Simulation summary

- CuAl2 (I4/mcm), free-standing 0.99 nm thick (110) film, 9 atomic layers, both faces Al-terminated and cut 1.35 Å above the next Al layer, with 4.9 N atoms/nm² adsorbed in an ordered layer on the top face, 300 K, current along [1-1-1]: PBEsol on rescaled r2SCAN geometries (remark: not checked against measurements) ballistic Landauer conductance per unit width at μ − E_F = -0.2 eV 6.70 G₀/nm, ballistic Landauer conductance per unit width at μ − E_F = -0.1 eV 6.56 G₀/nm, ballistic Landauer conductance per unit width at μ − E_F = +0.1 eV 7.50 G₀/nm, ballistic Landauer conductance per unit width at μ − E_F = +0.2 eV 7.70 G₀/nm
- MoSi2 (I4/mmm), free-standing 0.78 nm thick (001) film, 6 atomic layers, both faces Si-terminated and cut 1.29 Å above the next Mo layer, with 9.7 F atoms/nm² adsorbed in an ordered layer on the top face, 300 K, current along [010]: DFT-r2SCAN (remark: not checked against measurements) ballistic Landauer conductance per unit width at μ − E_F = -0.2 eV 5.01 G₀/nm, ballistic Landauer conductance per unit width at μ − E_F = -0.1 eV 4.80 G₀/nm, ballistic Landauer conductance per unit width at μ − E_F = +0.1 eV 5.90 G₀/nm, ballistic Landauer conductance per unit width at μ − E_F = +0.2 eV 6.88 G₀/nm